Calculated properties

Crystal & Symmetry & System & Theory & Remark & Result \\
\hline
monoclinic zirconia & No. 14 & $\mathrm{Si_{Zr}}$-$\mathrm{Si_{Zr}}$ associate, defect charge 0, C1 point symmetry & HSE06 at r2SCAN's lattice & - & ⟨d(Si–O)⟩ over 4 neighbours for the defect's Si with the shorter nearest O separation (72-site supercell, one k-point) 1.646 Å; mean distance from Si to 3 O neighbours for the defect's Si with the longer distance to its nearest O, 72-site cell, one k-point 1.784 Å \\
theta-alumina & - & $\mathrm{Si_{Al}}$ center, defect charge +1, Cs point symmetry & PBEsol at r2SCAN's lattice & - & average Si–O bond length over 4 bonds to the defect Si 1.655 Å \\
wurtzite ZnO & P63mc & Li on Zn's site next to Si on Zn's site, charge +1, Cs symmetry & DFT (r2SCAN) & further local modes may be missing & average Si–O bond length over 4 bonds to the defect Si 1.661 Å; average Li–O bond length over 3 bonds to the defect Li 1.933 Å; total spin magnetic moment 0 μ_B \\